DFT results

PET-OMat-S (machine-learned potential) run on CoGa2 (space group P4/mmm, tetragonal) finished: bulk elastic modulus = 112 GPa